Calculated properties

According to PET-MAD-S 1.6 (machine-learned potential), TaSbNbVO₁₀ (#6) (remark: doubtful: the cell and its end members may not have kept one structure) has an energy of mixing from Ta2NbVO10 and Sb2NbVO10 in the Pm structure of 1.766 meV/atom.